Simulation summary

formula; space group; system; method; remark; result
ordered ScGa₀.₅Al₀.₅O₃; Cm; -; DFT-PBEsol; doubtful: two programs disagree under PBEsol; hole mass (harmonic mean over directions) 1.754 m_e
tetragonal perovskite SrSnO₃; -; -1.5% (100) biaxial strain; DFT-PBEsol; doubtful; hole mass (harmonic mean over directions) 1.875 m_e
AsI₃; -; isolated sheet; DFT-PBE; -; hole mass (harmonic mean over directions) 1.386 m_e
ordered Ba₀.₅Ca₀.₅TiO₃; Fm3̄m; -0.75% (111) biaxial strain; DFT (r2SCAN); doubtful: the result may have an error that comes from the set-up or the analysis; hole mass (harmonic mean over directions) 1.189 m_e
InZnSiN₃; Cc; +2.4% (001) biaxial strain; DFT-PBEsol; doubtful; hole mass (harmonic mean over directions) 0.898 m_e
AuLi₅Cl₆; R3; +2.4% [0001] uniaxial strain; DFT-PBE; doubtful; hole mass (harmonic mean over directions) 5.284 m_e
InS; -; isolated sheet; r2SCAN+D4; doubtful; hole mass (harmonic mean over directions) 3.679 m_e
M'-YTaO₄; -; +0.5% (100) biaxial strain; TPSS; -; hole mass (harmonic mean over directions) 1.880 m_e
Ga₂AlSb₃; I4̄m2; -; DFT-PBEsol; -; "hole mass (harmonic mean over directions) 0.073 m_e; shear modulus (Hill average) 30.78 GPa; Young's modulus (Hill average) 77.31 GPa; elastic constant C11 99.61 GPa; elastic constant C12 20.89 GPa"
Ga₃Al₃P₅As; Pmm2; -; DFT (LDA); -; hole mass (harmonic mean over directions) 0.246 m_e
GaAlN2; P3m1; +0.8% biaxial strain in the (0001) plane; DFT (LDA); -; "hole mass (harmonic mean over directions) 0.751 m_e; energy relative to the unstrained cell 1.913 meV/atom; mean in-plane stress, positive in tension 3.544 GPa"
ZrO₂; Pca2₁; -; DFT-PBEsol; -; hole mass (harmonic mean over directions) 1.892 m_e